{"formula": "initially bare W(110), after adsorbing 3.5 F per nm²", "case": "reaction HF(g) → F(surface) + 1/2 H2(g), 0.85 nm² cell", "xc": "rev-vdW-DF2//r2SCAN+rVV10", "remark": "r2SCAN+rVV10 missed its lab check", "avg. reaction energy, zero to current coverage [eV]": -1.21}
{"formula": "S/Ni(100) with 4.2 S atoms nm⁻² adsorbed on the originally clean surface", "case": "reaction 1/2 S2(g) → S(surface), 0.96 nm² cell", "xc": "r2SCAN+rVV10", "remark": "this method missed its lab check", "avg. reaction energy, zero to current coverage [eV]": -3.77, "interval-averaged reaction energy (coverage from 1.0/nm² to the current coverage) [eV]": -3.77}
{"formula": "surface obtained by adsorbing 2.7 HF per nm² on bare a-Al2O3", "case": "reaction HF(g) → HF(surface, split or whole), 1.11 nm² cell", "xc": "RPBE//r2SCAN+rVV10", "remark": "not checked against measurements; a rebuilt layer, which a real surface needn't reach; one patch of a glass that a learned potential made", "avg. reaction energy, zero to current coverage [eV]": -1.85, "interval-averaged reaction energy (coverage from 0.9/nm² to the current coverage) [eV]": -1.62}
{"formula": "β-phase Si3N4(0001) with 6.0 nm⁻² NH2 and 6.0 nm⁻² NH, with 4.0 nm⁻² NH2 exchanged for F", "case": "reaction NH2(surface) + HF(g) → F(surface) + NH3(g), 1.50 nm² cell", "xc": "RPBE//r2SCAN+rVV10", "remark": "not checked against measurements", "avg. reaction energy, zero to current coverage [eV]": -1.14, "interval-averaged reaction energy (coverage from 2.0/nm² to the current coverage) [eV]": -1.09}
{"formula": "clean RuAl(110) surface after uptake of 12.0 Cl atoms/nm²", "case": "reaction 1/2 Cl2(g) → Cl(surface), 1.00 nm² cell", "xc": "rev-vdW-DF2//r2SCAN+rVV10", "remark": "r2SCAN+rVV10 missed its lab check; a rebuilt layer, which a real surface needn't reach; r2SCAN+rVV10's magnetism here may be an artefact", "avg. reaction energy, zero to current coverage [eV]": -1.90, "interval-averaged reaction energy (coverage from 8.0/nm² to the current coverage) [eV]": -1.30}
{"formula": "4H-SiC(0001) with 3.1 F atoms/nm² in place of OH in an initial monolayer of one OH per surface Si", "case": "reaction OH(surface) + HF(g) → F(surface) + H2O(g), 0.98 nm² cell", "xc": "r2SCAN+rVV10", "remark": "this method missed its lab check on metals; on the hexagonally stacked one of this polytype's two terraces; the starting surface has a lower form", "avg. reaction energy, zero to current coverage [eV]": -0.24, "interval-averaged reaction energy (coverage from 1.0/nm² to the current coverage) [eV]": -0.27}
{"formula": "initially clean Ge(100)-p(2×2) with buckled dimers after adsorption of 7.8 F atoms per nm²", "case": "reaction 1/2 F2(g) → F(surface), 1.28 nm² cell", "xc": "HSE06//r2SCAN+rVV10", "remark": "r2SCAN+rVV10 missed its lab check on metals; a rebuilt layer, which a real surface needn't reach", "avg. reaction energy, zero to current coverage [eV]": -3.55, "interval-averaged reaction energy (coverage from 6.2/nm² to the current coverage) [eV]": -3.17}
{"formula": "initially clean MgO(100) with 11.4 adsorbed HBr molecules per nm²", "case": "reaction HBr(g) → HBr(surface, split or whole), 1.41 nm² cell", "xc": "r2SCAN+rVV10", "remark": "not checked against measurements; a rebuilt layer, which a real surface needn't reach", "avg. reaction energy, zero to current coverage [eV]": -1.11, "interval-averaged reaction energy (coverage from 8.5/nm² to the current coverage) [eV]": -0.43}
{"formula": "rearranged form of amorphous InGaZnO4 with OH, after replacing 0.9 OH per nm² by Cl", "case": "reaction OH(surface) + HCl(g) → Cl(surface) + H2O(g), 1.16 nm² cell", "xc": "r2SCAN+rVV10", "remark": "not checked against measurements; one patch of a glass that a learned potential made", "avg. reaction energy, zero to current coverage [eV]": -0.89}
{"formula": "clean InP(110) surface after uptake of 16.3 F atoms/nm²", "case": "reaction HF(g) → F(surface) + 1/2 H2(g), 1.47 nm² cell", "xc": "r2SCAN+rVV10", "remark": "this method missed its lab check on metals; a rebuilt layer, which a real surface needn't reach", "avg. reaction energy, zero to current coverage [eV]": -0.69}
{"formula": "hydroxylated anatase TiO2(001) surface bearing 4.7 terminal OH/nm², after 3.1 OH/nm² were substituted by Br", "case": "reaction OH(surface) + HBr(g) → Br(surface) + H2O(g), 1.28 nm² cell", "xc": "HSE06//r2SCAN+rVV10", "remark": "not checked against measurements", "avg. reaction energy, zero to current coverage [eV]": 0.01, "interval-averaged reaction energy (coverage from 1.6/nm² to the current coverage) [eV]": 0.04}
{"formula": "S/Ir(111) with 5.2 S atoms nm⁻² adsorbed on the originally clean surface", "case": "reaction 1/2 S2(g) → S(surface), 0.76 nm² cell", "xc": "r2SCAN+rVV10", "remark": "this method missed its lab check", "avg. reaction energy, zero to current coverage [eV]": -3.24, "interval-averaged reaction energy (coverage from 3.9/nm² to the current coverage) [eV]": -3.15}
{"formula": "F/Mo(100) with 20.2 F atoms nm⁻² adsorbed on the originally clean surface", "case": "reaction F(g) → F(surface), 0.79 nm² cell", "xc": "r2SCAN+rVV10", "remark": "this method missed its lab check; a rebuilt layer, which a real surface needn't reach; r2SCAN+rVV10's magnetism here may be an artefact", "avg. reaction energy, zero to current coverage [eV]": -4.82}
{"formula": "initially bare a-HfO2 after replacement of 10.0 O/nm² with F (2 F per O replaced)", "case": "reaction O(surface) + F2(g) → 2 F(surface) + 1/2 O2(g), 1.20 nm² cell", "xc": "RPBE//r2SCAN+rVV10", "remark": "not checked against measurements; a rebuilt layer, which a real surface needn't reach; one patch of a glass that a learned potential made; the slab may be too thin", "avg. reaction energy, zero to current coverage [eV]": -4.32}
{"formula": "OH-covered bixbyite-type Y2O3(111) with 3.1 nm⁻² bridge-bonded OH, after one-for-one Cl-for-OH exchange of 0.5 OH nm⁻²", "case": "reaction OH(surface) + 1/2 Cl2(g) → Cl(surface) + 1/2 O2(g) + 1/2 H2(g), 1.94 nm² cell", "xc": "r2SCAN+rVV10", "remark": "not checked against measurements", "avg. reaction energy, zero to current coverage [eV]": 0.42}
{"formula": "monolayer MoS2 with Cl_S substitutions at a density of 1.4 nm⁻²", "case": "reaction S(surface) + HCl(g) + 1/2 H2(g) → Cl(surface) + H2S(g), 1.40 nm² cell", "xc": "HSE06//r2SCAN+rVV10", "remark": "not checked against measurements", "avg. reaction energy, zero to current coverage [eV]": 1.72}
{"formula": "initially bare NiAl(110), after adsorbing 4.3 Cl per nm²", "case": "reaction 1/2 Cl2(g) → Cl(surface), 0.92 nm² cell", "xc": "RPBE//r2SCAN+rVV10", "remark": "r2SCAN+rVV10 missed its lab check", "avg. reaction energy, zero to current coverage [eV]": -1.49, "interval-averaged reaction energy (coverage from 1.1/nm² to the current coverage) [eV]": -1.51}
{"formula": "initially clean GaN(10-10) with 6.1 adsorbed HF molecules per nm²", "case": "reaction HF(g) → HF(surface, split or whole), 0.99 nm² cell", "xc": "RPBE//r2SCAN+rVV10", "remark": "not checked against measurements", "avg. reaction energy, zero to current coverage [eV]": -2.25, "interval-averaged reaction energy (coverage from 4.1/nm² to the current coverage) [eV]": -2.03}
{"formula": "Cl-exchanged OH,H-co-terminated Si(100)-(2×1) (one OH and one H per dimer, every OH on the same side of the row) with 3.4 OH per nm² converted to Cl", "case": "reaction OH(surface) + 1/2 Cl2(g) → Cl(surface) + 1/2 O2(g) + 1/2 H2(g), 1.18 nm² cell", "xc": "r2SCAN+rVV10", "remark": "this method missed its lab check on metals", "avg. reaction energy, zero to current coverage [eV]": 1.34}
{"formula": "H/Cu(111) with 9.1 H atoms nm⁻² adsorbed on the originally clean surface", "case": "reaction 1/2 H2(g) → H(surface), 0.66 nm² cell", "xc": "rev-vdW-DF2//r2SCAN+rVV10", "remark": "r2SCAN+rVV10 missed its lab check", "avg. reaction energy, zero to current coverage [eV]": -0.21, "interval-averaged reaction energy (coverage from 6.1/nm² to the current coverage) [eV]": -0.20}
{"formula": "AlN(10-10), with one NH2 on each top Al and one H on each top N, after replacing 4.3 NH2 per nm² by F", "case": "reaction NH2(surface) + 1/2 F2(g) → F(surface) + 1/2 N2(g) + H2(g), 0.93 nm² cell", "xc": "HSE06//r2SCAN+rVV10", "remark": "not checked against measurements", "avg. reaction energy, zero to current coverage [eV]": -3.18}
{"formula": "Cl/Al(110) with 6.7 Cl atoms nm⁻² adsorbed on the originally clean surface", "case": "reaction 1/2 Cl2(g) → Cl(surface), 0.90 nm² cell", "xc": "rev-vdW-DF2//r2SCAN+rVV10", "remark": "r2SCAN+rVV10 missed its lab check", "avg. reaction energy, zero to current coverage [eV]": -2.29, "interval-averaged reaction energy (coverage from 4.4/nm² to the current coverage) [eV]": -2.26}
{"formula": "O/Pt(111) with 15.0 O atoms nm⁻² adsorbed on the originally clean surface", "case": "reaction 1/2 O2(g) → O(surface), 0.80 nm² cell", "xc": "r2SCAN+rVV10", "remark": "this method missed its lab check; a rebuilt layer, which a real surface needn't reach; r2SCAN+rVV10's magnetism here may be an artefact", "avg. reaction energy, zero to current coverage [eV]": -0.91, "interval-averaged reaction energy (coverage from 11.2/nm² to the current coverage) [eV]": -0.63}
{"formula": "reconstructed clean β-Ga2O3(010) surface after adsorption of 2.9 HBr molecules per nm²", "case": "reaction HBr(g) → HBr(surface, split or whole), 1.37 nm² cell", "xc": "RPBE//r2SCAN+rVV10", "remark": "not checked against measurements", "avg. reaction energy, zero to current coverage [eV]": -1.89, "interval-averaged reaction energy (coverage from 0.7/nm² to the current coverage) [eV]": -1.92}